Simulation summary

| Formula | Symmetry | Case | Theory | Remark | WF [eV] |
|---|---|---|---|---|---|
| Ta2W3Mo2 | - | thin (10-11)-oriented layer, approximately 11 Å thick, indexed in the ordered unit cell, with Ti on the outermost Ta sites | LDA | - | 3.4 |
| Mg2Rh6C | Fm-3m | (111) surface, 9.0 Å film | vdW-DF2 | - | 5.0 |
| Ag5Sn | - | thin (010)-oriented layer, around 9 Å thick, {110} surface in the parent cubic setting | HSE06 | doubtful | 3.8 |
| Fe6Co | R-3 | (11-20) surface, 15.7 Å film | r2SCAN | - | 4.3 |